crystal  symmetry  system  theory  change of the cell's net moment with one B atom added [μB]
Hf11N12  P-1  interstitial B  r2SCAN  0.00